Simulation summary

At the r²SCAN+rVV10 level, a free-standing (112) slab of tetragonal (P42/nmc) HfO₂ with 8 cation layers (indexing cell 3.6 Å × 3.6 Å × 5.2 Å, H₂O uptake of 4 per 36 Å² per side) (remark: not checked against measurements; it may have no barrier to the lower form; only metastable) shows an average bond length of surface OH bridging 3 metal atoms of 2.29 angstrom, an avg. OH Bader charge (at the surface, bound to 3 cations) of -0.70 e and a mean net charge (Bader) on surface H₂O with no bonded cation neighbours of -0.01 e. According to r²SCAN+rVV10, an unsupported (011) nanosheet comprising 8 cationic layers of m-Hf₀.₅Zr₀.₅O₂ (P21/c) (alternating Hf and Zr planes, 3 H₂O adsorbed per 38 Å² cell on each surface) (remark: not checked against measurements; sensitive to the arrangement of H) has an avg. bond length of OH bound to 3 cations (higher-E_vac face) of 2.29 angstrom, an atoms-in-molecules (AIM) charge averaged over OH species bonded to 3 cations on the face with the higher-lying vacuum level of -0.71 e, a mean bond distance of H₂O attached to 1 cation on the side with the higher vacuum level of 2.33 angstrom and an average Bader charge of H₂O bonded to 1 cation on the surface with the higher vacuum level of 0.00 e. At the r²SCAN+rVV10 level, a free-standing (112) slab of tetragonal (P42/nmc) ZrO₂ with 8 cation layers (indexing cell 3.6 Å × 3.6 Å × 5.2 Å, H₂O uptake of 3 per 37 Å² per side) (remark: not checked against measurements; it may have no barrier to the lower form; only metastable) shows an average bond length of surface OH bridging 3 metal atoms of 2.31 angstrom, an avg. OH Bader charge (at the surface, bound to 3 cations) of -0.71 e and a mean net charge (Bader) on surface H₂O with no bonded cation neighbours of 0.00 e.